Computed values

TaS2 (P21/m) / r2SCAN / √⟨v_F²⟩: 3.56 10⁵ m/s / plasma frequency along the a axis: 1.92 eV / b-axis plasma frequency: 3.10 eV / ωp (E ∥ c): 1.28 eV / average in-plane plasma frequency (r2SCAN): 2.58 eV
Po2Te (P-3m1, No. 164) / r2SCAN / √⟨v_F²⟩: 12.42 10⁵ m/s
InSn2Se4 (R-3m) / r2SCAN / √⟨v_F²⟩: 5.23 10⁵ m/s / plasma frequency along the a axis: 3.30 eV / b-axis plasma frequency: 3.30 eV / ωp (E ∥ c): 2.70 eV
OsGe2 (C2/m) / r2SCAN / √⟨v_F²⟩: 1.99 10⁵ m/s / plasma frequency along the a axis: 0.74 eV / b-axis plasma frequency: 0.64 eV / ωp (E ∥ c): 1.05 eV
TiHg2 (P-3m1, No. 164) / r2SCAN / √⟨v_F²⟩: 3.66 10⁵ m/s / plasma frequency along the a axis: 3.32 eV / b-axis plasma frequency: 3.32 eV / ωp (E ∥ c): 5.03 eV
1T-NbS2 (P-3m1, No. 164) / r2SCAN / √⟨v_F²⟩: 5.00 10⁵ m/s / plasma frequency along the a axis: 5.24 eV / b-axis plasma frequency: 5.24 eV / ωp (E ∥ c): 2.42 eV / average in-plane plasma frequency (r2SCAN): 5.24 eV
CoTiTe (F-43m, No. 216) / r2SCAN / √⟨v_F²⟩: 2.16 10⁵ m/s / plasma frequency along the a axis: 2.84 eV / b-axis plasma frequency: 2.84 eV / ωp (E ∥ c): 2.84 eV
Ba2BiHfO6 (Fm-3m, No. 225) / r2SCAN / √⟨v_F²⟩: 4.38 10⁵ m/s / plasma frequency along the a axis: 2.69 eV / b-axis plasma frequency: 2.69 eV / ωp (E ∥ c): 2.69 eV